| Compound | Symmetry | Case | Method | E_vac − E_CBM [eV] |
|---|---|---|---|---|
| (001) K2NaCo(CN)6 surface | P21/c | N-terminated, with K and C beneath, from the bulk band edges | HSE | 1.37 |
| BaMnO2Se | Cmcm | (131) surface, ending in MnO over O, from the bulk band edges | r²SCAN | 4.15 |
| (010) Ba2GeP2 surface | P21/c | Ba-terminated, with Ba and 2 P beneath, from the bulk band edges | HSE | 1.72 |
| (001) Gd2ZrO5 surface | Cmcm | Gd-terminated, with O beneath, from the bulk band edges | HSE | -0.61 |
| In3AlP4 | P-43m | (110) surface, ending in P over 2 In, from the bulk band edges | HSE | 3.72 |
| (10-10) Ca3As2 surface | P-3m1 | terminated by half a plane of Ca, with CaAs beneath, from the bulk band edges | HSE | 1.57 |
| (21-30) Al5C3N surface | P63mc | Al3CN-terminated, with Al4C4 beneath, from the bulk band edges | HSE | 3.01 |
| (10-10) Zn2InGaO5 surface | P63/mmc | Zn2O3-terminated, with In2Ga2O4 beneath, from the bulk band edges | r²SCAN | 4.58 |
| (010) Y2NiAlO6 surface | P21/c | O-terminated, with O and Y beneath, from the bulk band edges | r²SCAN+U | 5.52 |
| (110) SrZn2F6 surface | C2/m | F-terminated, with F and Zn beneath, from the bulk band edges | r²SCAN | 2.73 |
| (110) BaGaSbO5 surface | C2/c | O-terminated, with Ba beneath, from the bulk band edges | HSE | 3.19 |
| (112) Ti2Pt2AlSb surface | I-42d | AlSb-terminated, with Pt beneath, from the bulk band edges | r²SCAN | 4.08 |
| KMnF4·H2O | C2/c | (11-1) surface, ending in H over K, from the bulk band edges | r²SCAN+U | 4.01 |
| BaZrN2 | P4/nmm | (100) surface, ending in BaZrN2 over BaZrN2, from the bulk band edges | HSE | 1.18 |
| (10-11) CsPb(CO3)F surface | P-6m2 | F-terminated, with Pb beneath, from the bulk band edges | r²SCAN | 2.46 |
| (103) AgIn5Te8 surface | P-42m | terminated by half a plane of AgIn, with 2 Te beneath, from the bulk band edges | r²SCAN+rVV10 | 4.43 |
| (100) CsI4 surface | P21/c | terminated by half a plane of I, with half a plane of I and I beneath, from the bulk band edges | HSE | 3.99 |
| TiSn3O8 | Immm | (011) surface, ending in 2 O over TiSn, from the bulk band edges | r²SCAN | 5.52 |
| orthorhombic YF3 | Pnma | (001) surface, ending in 2 F over F, from the bulk band edges | HSE | -0.16 |
| (100) InGa2N3 surface | Cmc21 | N-terminated, with Ga beneath, from the bulk band edges | r²SCAN | 4.84 |
| CoFeO(PO4) | Pnma | (001) facet, terminated by 2 O, with Fe beneath, from the bulk band edges | r²SCAN+U | 4.35 |
| SbB2O4F | P32 | (11-20) surface, ending in F over half a plane of O, B, BO, Sb, OF, SbB (out of SbB2), O, O, O (out of OF) and 2 O, from the bulk band edges | r²SCAN | 2.76 |
| (001) AgInGa4Te8 surface | C2 | terminated by half a plane of Te, with Ga, Te and Te beneath, from the bulk band edges | HSE | 4.14 |
| (101) TlAgS surface | Pnma | Ag-terminated, with Tl2S beneath, from the bulk band edges | r²SCAN | 3.61 |